DFT results

Task: estimate the r²SCAN result for FrPdF5 (Imma).
Answer: convex hull distance ΔE_hull 48 meV per atom, theoretical density 5.07 g/cm3 and formation enthalpy with spin-orbit coupling -1.936 eV/atom

Task: estimate the r²SCAN result for CuRuF5 (Imm2).
Answer: density of states at the Fermi energy 0.38 per eV per atom

Task: estimate the r²SCAN+U shifted to the HSE06 gap result for Al1 Ba2 O6 U1 (Fm3̄m).
Answer: static refractive index n(0) 2.02, high-frequency dielectric constant ε_∞ 4.06, refractive index at a wavelength of 589 nm 2.05, constringence 39, direct optical absorption onset E_onset at 1 μm⁻¹ 5.26 eV and calculated absorption onset energy minus bandgap 1.08 eV

Task: estimate the r²SCAN result for KHC3O2 (P21/c).
Answer: elastic constant C11 21.4 GPa, elastic constant C12 17.9 GPa, elastic constant C13 15.2 GPa, elastic constant C22 37.6 GPa, elastic constant C23 23.9 GPa and elastic constant C33 56.6 GPa

Task: estimate the r²SCAN+rVV10 result for I4 Np1 Rb1 (P1̄).
Answer: spontaneous magnetization 0.16 T

Task: estimate the r²SCAN result for Gd2 O5 Ti1 (P2₁/c).
Answer: net magnetic moment μ 0.00 μB/atom

Q: What does HSE06 give for Bi2ZnFeO6 (P4mm)?
A: The calculated E_gap is 0.18 eV.

Task: estimate the r²SCAN result for Ca1 Cs1 F1 H2 (P4/mmm).
Answer: density of states effective mass for electrons 0.47 m_0, effective DOS N_c (T = 300 K) 8e+18 cm⁻³, energy distance from the lowest conduction band to the next 1.20 eV, hole effective mass 0.94 m_0, density of states effective mass of holes 1.7 m_0 and hole effective density of states (Nv) at 300 K 5.4e+19 cm⁻³